Calculated properties

Compound & Space group & System & Functional & Remark & Result \\
\hline
Co(0001) with 4.8 F per nm² on its terrace & - & etch step *CoF + *F → CoF2(g) (the Co is an adatom, and takes F from the terrace), 0.84 nm² cell & rev-vdW-DF2//r2SCAN+rVV10 & not checked against measurements & activation barrier relative to the initial state 0.38 eV; activation energy of the reverse reaction, measured from the adsorbed products 0.50 eV \\
bilayer of GaSe-type GaInS2 (S-Ga-In-S from the bottom) on SnS2 sliding from AbC AbbA to AbC BccB stacking & - & stacking listed bottom to top, anions in uppercase, layers strained to a common in-plane lattice constant & DFT-LDA & not checked against measurements; the LDA lacks long-range dispersion & interlayer binding energy (in AbC AbbA stacking) 10.03 meV/Å² \\
interstitial O$_{2}$ molecule in a-InZnO with In:Zn = 1:1 & - & at a site beside a void where it rests at charge 0 as a triplet O2 molecule, with O bonded to Zn at 2.30 Å, In at 2.46 Å, and O bonded to Zn at 2.47 Å, Fermi level at the conduction band minimum, against O2 gas & HISS & a learned potential made the glass; not checked against measurements, and a related check on crystals missed; without dispersion; one site in one model; includes a lasting rearrangement of the glass & formation energy of the defect in the -2 charge state -0.69 eV \\
non-crystalline SiO$_{2}$ carrying 4.1 OH per nm² of surface & - & C atom (in C12H34N4Zr; bonded to 3 H and N; one of 4 alike) of reacted Zr(NEtMe)4 (turned into C12H34N4Zr (with H2 from the slab, on O)), adsorbed at an areal density of 0.69/nm² & PBEsol ΔSCF on r2SCAN+rVV10 geometries & not checked against measurements; one small patch, and a learned potential made the glass; the surface is metastable, as it has a lower form; other products may be lower & ΔBE C 1s vs. isolated Zr(NEtMe)4 molecule (C bonded to 3 H and N, 4-atom average) 0.67 eV \\
AlAs & F$\bar{4}$3m & Al vacancy at the As-core 90° Shockley partial, Burgers vector 1/6⟨112⟩, line along ⟨110⟩, glide plane (111), core structure: glide set, with the double-period reconstruction, one defect per 16.1 Å of line & HSE06 on r2SCAN geometries & the same calculation in r2SCAN missed its lab check in Si; includes the potential of a charged line, which depends on the cell & binding energy to the dislocation (positive = attractive) for a mid-gap Fermi level, charge state -3 at the core and -2 in the bulk 1.94 eV; dislocation binding energy of the defect with charge -3, positive if attractive 2.27 eV \\
cleavage of SiH$_{3}$Cl* into SiH$_{3}$* + Cl* on a NbSi$_{2}$(10$\bar{1}$2) slab terminated by Si and pre-covered by 7.8 CH$_{3}$O per nm² & - & A = 1.53 nm² & r2SCAN+rVV10//rev-vdW-DF2 & not checked against measurements; the surface itself rearranges; an adsorbed state may be short-lived; it may split as it lands; the layer rearranges into a higher form than its reference, and a lower one may exist & reaction energy E$_{rxn}$, non-interacting separate adsorbates 0.37 eV \\
OsAl & Pm-3m & dissolved Ag, rich limits set by the pure elements or spontaneous vacancies, ignoring other compounds & RPBE on r2SCAN geometries & the same calculation in r2SCAN missed its lab check; this route is in doubt & equilibrium activation energy for diffusion by the Os vacancy mechanism, relative to its most stable site (Os-rich limit) 3.89 eV; activation energy for Al-vacancy-mediated diffusion at equilibrium under Os-rich conditions, referenced to the most stable site 6.55 eV; activation energy for Os-vacancy-mediated diffusion at equilibrium under Al-rich conditions, referenced to the most stable site 3.16 eV; equilibrium activation energy for diffusion by the Al vacancy mechanism, relative to its most stable site (Al-rich limit) 8.72 eV \\
an extra Ca atom in phosphosilicate glass with one P to eight Si & - & Fermi level at mid-gap & PBEsol on r2SCAN geometries & not checked against measurements; the glass is a bond-switching model; no lower charge was tried & thermodynamically stable charge state 0.00 e \\
thermal ALD growth of NiSi on Ni,Si-terminated NiSi (010) (b < a < c) with Ni(CH$_{2}$CHCH$_{2}$)$_{2}$ as the first reactant and SiH$_{2}$I$_{2}$ as the second & - & doses: 10 Pa for 2 s then 100 Pa for 10 s, with 5 s purges & a mean-field microkinetic model on optB88-vdW//rev-vdW-DF2 (worse than guessing on published processes) & this model missed its lab check; growth from the precursor alone may be false; the precursor already loosens a ligand as it lands; the model has no sink for the precursor's carbon, so any that stays limits growth; some by-products' volatility is assumed; saturation is unsure, as dense layers rebuild the surface; unlimited, CVD-like growth from an endless supply of gas, with solid C favoured & net Ni deposition per ALD cycle at 200 °C 0.26 atoms/nm²; net Si deposition per ALD cycle at 200 °C 0.26 atoms/nm² \\
monoclinic O$_{2}$Zr & P2$_{1}$/c & Zr-site Ag, charge -2, spin 1/2, about C1 symmetry, nucleus: Ag with 4 O at 2.07 to 2.21 Å, part of the defect and with the most spin & r2SCAN on HSE06 geometries & transition-metal guests' couplings missed their lab check; the orbital term is left out, and may be large & isotropic hyperfine coupling constant of ¹⁰⁷Ag 114 MHz; (A$_{∥}$ − A$_{iso}$)/2 for ¹⁰⁷Ag 31.4 MHz \\
dissociation of adsorbed HfNF$_{3}$ into adsorbed HfF$_{3}$ and N on Hf/N-terminated HfN(100) & - & - & optB88-vdW//rev-vdW-DF2 & the same calculation in rev-vdW-DF2 missed its lab check; the saddle has no imaginary mode on a rigid slab & activation barrier relative to the adsorbed reactant 3.11 eV \\
CuAl2 & I4/mcm & randomly placed In atoms on Al sites, 24.8 per 100 lattice sites, or 37% of the Al sites, atoms at rest, averaged over directions & LDA + Kubo-Greenwood on PBEsol geometries & - & electrical resistivity in the T → 0 limit 5.2 uOhm cm; concentration-normalised residual resistivity of the defects 0.21 μΩ cm per % of sites \\
strontium-doped Hf$_{0.5}$Zr$_{0.5}$O$_{2}$ in the polar Pca2_1 phase, Sr on 6.25% of cation sites with compensating V_O on 3.12% of O sites & - & uniform cation-plane-crossing switching path through Pbcm (oxygen crosses), (111) film, ε$_{biax}$ = 0%, one quasirandom Hf$_{15}$Zr$_{15}$Sr$_{2}$O$_{62}$ cell & DFT (r2SCAN) & the same calculation in r2SCAN+rVV10 missed its lab check; real films switch at far lower fields & E$_{c}$,int from the path's maximum slope, forward direction 18.1 MV/cm; intrinsic E$_{c}$ from the steepest slope of the path (backward) 17.5 MV/cm \\
baddeleyite-type HfO$_{2}$ & - & complex formed by an O-site vacancy and Hf-site Ba, charge +1, spin 1/2, on the O site with 3 Hf at a mean 2.08 Å, about C1 symmetry, nucleus: Hf with 7 O at 2.05 to 2.19 Å, 2.07 Å from the atom with the most spin & hybrid DFT (HSE06) & this charge is never the stable one; the isotropic part lacks core polarization & ¹⁷⁷Hf isotropic hyperfine parameter a$_{iso}$ -25.5 MHz; dipolar ¹⁷⁷Hf hyperfine coupling constant T (A∥ = a$_{iso}$ + 2T) 0.66 MHz \\
step from cyclo[CCCH$_{2}$CHCCHCH$_{2}$CH]* and O* (initial state) to cyclo[CCCHCH$_{2}$CHCCHCH]* and OH* (final state) on the Pt(111) facet & - & - & optB88-vdW//rev-vdW-DF2 & not checked against measurements & reaction energy E$_{rxn}$, non-interacting separate adsorbates 0.17 eV \\
amorphous In-Ga-Zn oxide (In:Ga:Zn = 2:1:3) & - & O atom (bonded to 2 Ga and 1 Zn at 1.82 to 2.01 Å), defect-free, quenched sample 3 & LAK on r2SCAN geometries & such values missed their lab check; a learned potential made the glass & C_Q(¹⁷O) 5.26 MHz \\
hydroxylated In$_{2}$O$_{3}$ (bixbyite) (111), 3.4 bridging OH/nm^2 & - & reaction O-H* + SnI4 → O-SnI3* + HI (first ligand exchange), surface supercell of 1.78 nm² & r2SCAN+rVV10 & - & ZPE contribution to the adsorption energy of the precursor state before reaction 0.02 eV; zero-point energy correction to the reaction energy from the separated reactants to the separated products -0.15 eV \\
ZnO (space group P6_3mc) doped with 8.8×10²⁰ cm⁻³ of Ge replacing 2.08% of the Zn atoms & - & periodic impurity array (q = 0), undoped r2SCAN latt. params., site sym. 3m, w/o SOC & DFT (r2SCAN) & not checked against measurements & rigid-band E$_{F}$ − E$_{CBM}$ of the pure host at equal electron concentration 1.471 eV; electronic density of states at E$_{F}$ from the undoped band structure, rigidly filled with the same number of conduction electrons 2.6e+21 per eV per cm³ \\
a-InGaZnO$_{4}$ (cooling rate 3 K/ps) & - & Ga atom (bonded to 6 O at 1.92 to 2.13 Å), melt-quench model no. 6, without defects & LAK on r2SCAN geometries & such values missed their lab check; a learned potential made the glass & C_Q(⁷¹Ga) 13.8 MHz \\
diamond(100)-(2×1) with each dimer atom capped by one H, plus 4.0 nm⁻² adsorbed HF & - & cell area 1.01 nm² & r2SCAN+rVV10 & a rebuilt layer, which a real surface needn't reach; this method missed its lab check on level shifts & highest occupied state of the slab's upper half relative to the vacuum level -5.22 eV; lowest empty level of the top half of the slab, measured from vacuum -0.85 eV \\
amorphous In-Ga-Zn oxide (In:Ga:Zn = 2:1:1) & - & Ga atom (with a share of the trapped electrons; neighbours O at 1.85, 1.90 and 1.94 Å; nearest metal In at 2.61 Å; 1.68 Å from the defect) at an O vacancy (charge 0; the missing O was bonded to 1 In and 2 Ga; nearest metals In at 1.6 Å, Ga at 1.7 Å, Ga at 2.2 Å, Zn at 3.4 Å and Zn at 3.5 Å) & DFT (r2SCAN) & a learned potential made the glass & additional s electron count in the atom's sphere compared with its defect-free value 0.10 \\
clean InP(110) & - & reaction Ga(CH3)3(g) → Ga(CH3)2* + CH3* (dissociative adsorption; Ga(CH3)2 goes to the P atom and CH3 to the In atom) at two top atoms that face each other across a trough (bare In and bare P), 1.47 nm² cell & HSE06-D3(BJ)//r2SCAN+rVV10 & not checked against measurements & binding energy of the reactant to the surface (negative if bound) -1.32 eV; energy of reaction from isolated reactants to product -1.28 eV \\
Σ3 (11-1)/(-1-15)[1-10] asymmetric tilt grain boundary in fcc Cu & - & 39-site bicrystal supercell, smallest width 2.5 Å, 14 Å between boundaries, stretched along the boundary normal at 0 K with lateral dimensions fixed, 450 eV energy cutoff & DFT (r2SCAN) & not checked against measurements; usually a few % past an instability & ideal tensile strength (maximum normal stress) 17.3 GPa \\
the reaction HI* → H* + I* on Ir(111) precovered with 2.5 Me-amd per nm² & - & 1.61 nm² cell, Me-amd: N,N'-dimethylacetamidinate & harmonic transition-state theory on optB88-vdW//rev-vdW-DF2 & the same calculation in rev-vdW-DF2 missed its lab check on clean surfaces' barriers; the saddle is mainly another motion than the bond's breaking & log10 k$_{fwd}$ (s⁻¹) at 200 °C 10.4; log10 k$_{fwd}$ (s⁻¹) at 300 °C 10.9; log10 k$_{fwd}$ (s⁻¹) at 400 °C 11.2; log10 of the reverse rate coefficient in s⁻¹ per surface site at 300 °C, for unit coverages of the reacting species -1.8 \\